With r²SCAN+rVV10, we obtain for the Mo_{Sr} defect (12-fold site) in Ruddlesden–Popper Sr3Ti2O7 (1 in 12) a total magnetization of the cell of 4 Bohr magnetons and a maximum site-projected spin moment of 2.721 Bohr magnetons. Calculations on the (010) surface of Ni5Ge (Cmmm) (10.4 Å film) with HSE (remark: doubtful: the run may have ended in a false, metastable or unconverged electronic or spin state) yield a density of states N(E) averaged over approximately EF ± 0.2 eV of 0.190 states/eV per atom, a spin polarization ratio near the Fermi energy of 12.98 % and a maximum site-projected spin moment of 0.927 Bohr magnetons.